Computed values

According to DFT (r2SCAN), ZrCr2Al4 (No. 139) has a unit cell dimension a of 6.457 Å, a c of 4.996 Å, a mass density of 4.833 g/cm^3, an average nearest-neighbor distance of 2.562 Å and a minimum nearest-neighbour distance of 2.498 Å.

According to EAM (force field), Fe2Pt5Ni3 (No. 123) (remark: without LO-TO splitting) has a highest Γ-point phonon frequency of 242 cm^-1.

At the DFT (r2SCAN) level, Pt4ZnAl3(1 0 0) surface (No. 139) (6.0 Å film) shows a theoretical band gap E_g of 0.00 eV.

At the PET-OMat-S (machine-learned potential) level, the (100) surface of HgZn4S4Se (Imm2) (7.8 Å film) shows an E_surf of 0.31 J/m².

At the r2SCAN+SOC level, Ti2CSb (No. 166) shows a density of states within about 0.4 eV of the Fermi energy of 0.785 states/eV per atom.

At the DFT (r2SCAN) level, MgZrNi2Bi2(1 1 0) surface (No. 122) (10.9 Å film) shows an average nearest-neighbor distance of 2.603 Å, a distance between the top and bottom atomic planes of the slab of 9.244 Å and a minimum nearest-neighbour distance of 2.433 Å.

At the DFT (r2SCAN) level, MgPt4Pd4(1 1 0) surface (No. 139) (11.8 Å film) shows a density of states within about 0.2 eV of the Fermi energy of 1.263 states/eV per atom.

At the TM level, the point defect Pt_Ge in orthorhombic perovskite ZnGeO3 (1 in 8) (remark: doubtful: it includes the strain energy of another functional's geometry) shows a substitution energy E_sub of 3.97 eV.

At the DFT (r2SCAN) level, Cs2ZnSi(0 1 0) surface (No. 63) (15.5 Å film) shows an average nearest-neighbor distance of 2.977 Å, a distance between the top and bottom atomic planes of the slab of 15.75 Å and a minimum nearest-neighbour distance of 2.314 Å.

According to DFT (r2SCAN), the point defect Cd_Mg in CaMgIn (No. 139) (1 in 10) has a substitution energy E_sub of -0.12 eV.

According to hybrid DFT (HSE06), KNa2P(0 1 0) surface (No. 59) (6.4 Å film) has a theoretical band gap E_g of 0.92 eV.

According to DFT (r2SCAN), Ag2SnTe3(1 0 0) surface (No. 36) (20.2 Å film) has an E_surf of 0.16 J/m².

At the PET-MAD-S 1.6 (machine-learned potential) level, YLuS3 (No. 63) shows a B_0 of 85 GPa.

According to DFT-PBEsol, Co3AgCu2(11-20) surface (No. 156) (6.4 Å film) has a density of states within about 0.2 eV of the Fermi energy of 0.887 states/eV per atom, a spin polarisation near the Fermi level of -62.96 % and a maximum local spin moment of 1.892 Bohr magnetons.

According to hybrid DFT (HSE06), ordered Cd0.6Hg0.4Te (No. 8) has a theoretical max. energy gap near E_F of 0.772 eV and a theoretical electronic gap between occupied and empty levels of 0.772 eV.

At the DFT (r2SCAN) level, Bi4Y3InO12 (No. 1) shows an onset of the high-absorption region (α ≥ 10/μm) of 3.784 eV, a reflectance (589 nm) of 16.80 %, a refractive index at 589 nm of 2.389, a k at 589 nm of 0.000, a refractive index at 193 nm of 2.239 and a k at 193 nm of 1.467.

According to DFT (r2SCAN), RuNbO4(1 0 0) surface (No. 113) (4.8 Å film) has a density of states within about 0.2 eV of the Fermi energy of 0.159 states/eV per atom.

At the PBEsol+D3(BJ) level, the neutral point defect Si_Ge (6-fold site) in SnGe3Si2N8 (No. 12) (28-atom cell) shows a theoretical max. energy gap near E_F of 1.744 eV and a theoretical electronic gap between occupied and empty levels of 1.744 eV.

According to DFT (r2SCAN), the (110) surface of Ti2Pt2GaSb (I-42d) (4.3 Å film) has an E_surf of 1.70 J/m².

At the hybrid DFT (HSE06) level, the point defect Pb_In (next to 2 Hg and 4 Te) in In2HgTe2 (No. 2) (1 in 12) shows a substitution energy E_sub of 0.03 eV.

According to hybrid DFT (HSE06), Rb2ZnAsH (No. 11) has a theoretical max. energy gap near E_F of 2.228 eV and a theoretical electronic gap between occupied and empty levels of 2.228 eV.

According to r2SCAN+rVV10, ScCo2(10-10) surface (No. 194) (12.4 Å film) has a work function φ of 3.50 eV.

At the DFT (r2SCAN) level, Sr4Ca4Si3Ge (No. 107) shows a formation energy from the elements of -0.54 eV atom⁻¹.

According to hybrid DFT (HSE06), the point defect Mg_Sc in ScGaAlN3 (No. 36) (1 in 4) has a substitution energy E_sub of 3.90 eV.

According to DFT-PBEsol, KHS (No. 26) has a mean atomic volume of 30.7 Å³ per atom.

According to DFT-PBEsol, the neutral point defect v_H in LiF2H (No. 194) (32-atom cell) has a theoretical max. energy gap near E_F of 6.491 eV and a theoretical electronic gap between occupied and empty levels of 1.235 eV.

At the hybrid DFT (HSE06) level, ordered In0.5Al0.5Sb(1 0 0) surface (No. 115) (15.7 Å film) shows a valence band maximum below the vacuum level of 4.97 eV.

At the PBEsol+U level, ErTl (No. 221) shows a magnetic moment per atom of 1.59 Bohr magnetons per atom.

At the hybrid DFT (HSE06) level, the neutral point defect v_Nb (3-fold site) in Nb6CP2 (No. 12) (27-atom cell) shows a density of states within about 0.4 eV of the Fermi energy of 0.403 states/eV per atom.

At the r2SCAN+SOC level, the point defect Y_Sc in ScGeSe (No. 129) (25% Y) shows a density of states within about 0.4 eV of the Fermi energy of 0.366 states/eV per atom.

At the hybrid DFT (HSE06) level, the (110) surface of Zr4CrZn3 (P4/mmm) (11.6 Å film) (remark: doubtful: it includes the strain energy of another functional's geometry) shows an E_surf of 1.37 J/m².

According to DFT (r2SCAN), a neutral Au-on-Mg antisite in MgAu2Bi (P4/mmm) (32-atom cell) has a mean radial displacement of the defect's first coordination shell (positive outward) of 0.086 Å and a maximum host-atom displacement Δr_max of 0.131 Å.